Computed values

Within r²SCAN, the vacancy-N pair (VC–NC) in 4H-carborundum (hk configuration on the C sublattice, M = 0 μB (q = +3) and 1 μB (q = +2), metastable geometry in the +2 charge state) (remark: the pair isn't bound at some charges; such values missed their lab check) is found to have a 0 K emission peak width (FWHM) for capture of a CBM electron by the +3 charge state of 0.35 eV.

The vacancy-Sc pair (VO–ScHf) in m-hafnium dioxide (O site with Hf coordination number 3 and average bond distance 2.08 Å, supercell moment 0 μB for charge +1, 1 μB for charge 0, metastable atomic arrangement for charge 0) was studied in HISS (remark: the host also self-traps holes; such values missed their lab check), where its spectral width of the emission at T = 0 K (h⁺ capture, initial q = 0) equals 0.55 eV.

Within HISS, Y on Zr's site next to a vacancy of O in HfZrO4 (Pc) (on the O site with 1 Hf + 2 Zr neighbours at a mean 2.11 Å, net spin 1 μB at charge -2 and 0 μB at charge -3) (remark: one charge is never the lowest (negative U); the pair isn't bound at some charges; the host also self-traps holes; such values missed their lab check) is found to have a spectral width of the emission at T = 0 K (h⁺ capture, initial q = -3) of 0.45 eV.

Within DD-r²SCAN, the vacancy-C pair (VAs–CAs) in zincblende gallium monoarsenide (F-43m) (total spin moment of 0 μB in the +2 charge state and 1 μB in the +1 charge state) (remark: one charge is never the lowest (negative U); such values missed their lab check) is found to have a 0 K emission peak width (FWHM) for capture of a CBM electron by the +2 charge state of 0.11 eV.

The Te-Pt pair (TeSi–PtSi) in diamond cubic elemental silicon (total spin moment of 1 μB in the +1 charge state and 0 μB in the 0 charge state) was studied in HSE06 (remark: the spin is unsure; such values missed their lab check), where its 0 K emission peak width (FWHM) for capture of a CBM electron by the +1 charge state equals 0.10 eV and its spectral width of the emission at T = 0 K (h⁺ capture, initial q = 0) equals 0.12 eV.

Within HISS, Cd on Ga's site next to Zn on Ga's site in wurtzite GaN (P63mc) (net spin 1 μB at charge -1 and 0 μB at charge -2, in a metastable form at charge -2) (remark: the pair isn't bound at some charges; such values missed their lab check) is found to have a 0 K emission peak width (FWHM) for capture of a CBM electron by the -1 charge state of 0.42 eV and a spectral width of the emission at T = 0 K (h⁺ capture, initial q = -2) of 0.36 eV.

Within DD-r²SCAN, the vacancy-C pair (VO–CO) in alpha-quartz silicon(IV) oxide (P3221) (total spin moment of 1 μB in the -1 charge state and 0 μB in the -2 charge state) (remark: such values missed their lab check) is found to have a spectral width of the emission at T = 0 K (h⁺ capture, initial q = -2) of 0.75 eV.

Se on the Zn site (SeZn) in zincblende zinc monoselenide (total spin moment of 1 μB in the +1 charge state and 0 μB in the 0 charge state) was studied in DD-r²SCAN (remark: such values missed their lab check), where its 0 K emission peak width (FWHM) for capture of a CBM electron by the +1 charge state equals 0.25 eV and its spectral width of the emission at T = 0 K (h⁺ capture, initial q = 0) equals 0.14 eV.

Within HSE06, a Cr substitutional on Ti (CrTi) in anatase (titanium(IV) oxide) (total spin moment of 1 μB in the +1 charge state and 2 μB in the 0 charge state) (remark: such values missed their lab check) is found to have a 0 K emission peak width (FWHM) for capture of a CBM electron by the +1 charge state of 0.57 eV.

Within r²SCAN, a P substitutional on N (PN) in 2H-aluminium nitride (total spin moment of 1 μB in the +3 charge state and 0 μB in the +2 charge state) (remark: the same atoms are lower as another defect; one charge would lose its carrier to a band; such values missed their lab check) is found to have a 0 K emission peak width (FWHM) for capture of a CBM electron by the +3 charge state of 0.56 eV.

Within r²SCAN, a Ta substitutional on In (TaIn) in zincblende indium monophosphide (F-43m) (total spin moment of 0 μB in the +2 charge state and 1 μB in the +1 charge state) (remark: such values missed their lab check) is found to have a 0 K emission peak width (FWHM) for capture of a CBM electron by the +2 charge state of 0.13 eV and a spectral width of the emission at T = 0 K (h⁺ capture, initial q = +1) of 0.13 eV.

Within HISS, a N substitutional on O (NO) in monoclinic zirconium oxide (O site with Zr coordination number 3 and average bond distance 2.09 Å, supercell moment 1 μB for charge 0, 0 μB for charge -1, metastable atomic arrangement for charge -1) (remark: one charge is never the lowest (negative U); the host also self-traps holes; such values missed their lab check) is found to have a spectral width of the emission at T = 0 K (h⁺ capture, initial q = -1) of 0.60 eV.

Within DD-r²SCAN, a Zn substitutional on In (ZnIn) in bixbyite indium sesquioxide (In site with O coordination number 6 and average bond distance 2.19 Å, supercell moment 1 μB for charge 0, 0 μB for charge -1, metastable atomic arrangement for charge 0) (remark: the same atoms are lower as another defect; such values missed their lab check) is found to have a 0 K emission peak width (FWHM) for capture of a CBM electron by the 0 charge state of 0.54 eV.

Li on Zn's site next to N on O's site in InGaZnO4 (P2/m) (with its cations ordered, on the O site with 2 Ga + 2 Zn neighbours at a mean 2.03 Å, net spin 2 μB at charge +2 and 1 μB at charge +1, in a metastable form at charge +2) was studied in DD-r²SCAN (remark: one charge is never the lowest (negative U); such values missed their lab check), where its 0 K emission peak width (FWHM) for capture of a CBM electron by the +2 charge state equals 0.50 eV.

Within DD-r²SCAN, S on O's site next to a vacancy of O in beta-Ga2O3 (C2/m) (on the O site with 3 Ga neighbours at a mean 1.91 Å and the O site with 3 Ga neighbours at a mean 1.91 Å, net spin 1 μB at charge +1 and 0 μB at charge 0, in a metastable form at charge 0) (remark: one charge is never the lowest (negative U); one vibration describes it poorly; the host also self-traps holes; such values missed their lab check) is found to have a spectral width of the emission at T = 0 K (h⁺ capture, initial q = 0) of 0.51 eV.

An Ir substitutional (IrC) in carbon (C) (Fd-3m) (total spin moment of 1 μB in the 0 charge state and 0 μB in the -1 charge state) was studied in HSE06 (remark: such values missed their lab check), where its 0 K emission peak width (FWHM) for capture of a CBM electron by the 0 charge state equals 0.20 eV and its spectral width of the emission at T = 0 K (h⁺ capture, initial q = -1) equals 0.17 eV.